Computed values

tetragonal Cd6SeTe5 (P-4m2) by r2SCAN → lowest zone-centre optic mode frequency (negative when imaginary) 26.83 cm^-1
SrHfNiAs2 (I-4m2) by r2SCAN → lowest zone-centre optic mode frequency (negative when imaginary) 77.07 cm^-1
BaSrCuGa (R3m) by PET-MAD-S 1.6 (machine-learned potential) → lowest zone-centre optic mode frequency (negative when imaginary) 60.01 cm^-1
tetragonal SrMnRhP2 (I-4m2) by r2SCAN → lowest zone-centre optic mode frequency (negative when imaginary) 101.8 cm^-1
tetragonal Fe3CoNi2 (P4/mmm) by PBEsol → lowest zone-centre optic mode frequency (negative when imaginary) 111.5 cm^-1
PtS2 (P63mc) by LDA → lowest zone-centre optic mode frequency (negative when imaginary) 31.94 cm^-1
15R-SiC (R3m), +1.6% biaxial strain in the (11-20) plane by non-SCC DFTB (tight binding) → lowest zone-centre optic mode frequency (negative when imaginary) 164.2 cm^-1
orthorhombic CoPS (Pmn21), +1% uniaxial strain along [100] by PBEsol → lowest zone-centre optic mode frequency (negative when imaginary) 196.9 cm^-1
orthorhombic Ta3Rh5 (Amm2) by PET-MAD-S 1.6 (machine-learned potential) → lowest zone-centre optic mode frequency (negative when imaginary) 63.43 cm^-1
trigonal TaCo2P2 (P-3m1) by HSE06 → lowest zone-centre optic mode frequency (negative when imaginary) 157.2 cm^-1
orthorhombic Ga5N2As3 (Imm2) by PET-OMAD-S (machine-learned potential) → lowest zone-centre optic mode frequency (negative when imaginary) 57.20 cm^-1
Zr2SSeTe2 (P3m1), -3% biaxial strain in the (0001) plane, other dimensions held by r2SCAN+rVV10 → lowest zone-centre optic mode frequency (negative when imaginary) 27.47 cm^-1
monoclinic Ag3PdNi (P2/m), at 16 GPa by r2SCAN (remark: doubtful) → lowest zone-centre optic mode frequency (negative when imaginary) 55.84 cm^-1
orthorhombic TiNi2 (Cmcm), -1% uniaxial strain along [010] by SevenNet-0 (machine-learned potential) → lowest zone-centre optic mode frequency (negative when imaginary) 116.3 cm^-1
orthorhombic GaAlB2P4 (Amm2), -2% biaxial strain in the (001) plane by r2SCAN → lowest zone-centre optic mode frequency (negative when imaginary) 109.0 cm^-1
Sc2Ru2Al (Immm) by HSE06 → lowest zone-centre optic mode frequency (negative when imaginary) 117.3 cm^-1
rhombohedral TiAs2S6 (R3), +0.75% biaxial strain in the (0001) plane by HSE06+D3 → lowest zone-centre optic mode frequency (negative when imaginary) 96.59 cm^-1
cubic CoGaSn (F-43m) by SevenNet-l3i5 (machine-learned potential) → lowest zone-centre optic mode frequency (negative when imaginary) 126.0 cm^-1
CdHg5S2Se4 (P1), -1% biaxial strain in the (001) plane by PBEsol → lowest zone-centre optic mode frequency (negative when imaginary) 20.61 cm^-1
Cu3AgCl4 (I-42m), -0.8% biaxial strain in the (001) plane by MACE-MPA-0+D3(BJ) (machine-learned potential) → lowest zone-centre optic mode frequency (negative when imaginary) 18.70 cm^-1
NiPdZn2As2 (P-4m2) by r2SCAN → lowest zone-centre optic mode frequency (negative when imaginary) 66.93 cm^-1
monoclinic CuHg2ScTe4 (Cm) by MACE-MPA-0 (machine-learned potential) → lowest zone-centre optic mode frequency (negative when imaginary) 21.40 cm^-1
tetragonal CoPt (P4/nmm) by SevenNet-0 (machine-learned potential) → lowest zone-centre optic mode frequency (negative when imaginary) 30.06 cm^-1
monoclinic MgPbSn2Te4 (P2/m), +1.5% biaxial strain in the (001) plane by r2SCAN → lowest zone-centre optic mode frequency (negative when imaginary) -29.51 cm^-1